We ran MS-B86bl on NbMn4Mg [F-43m, no. 216] and found that its calculated band gap is 0.00 eV.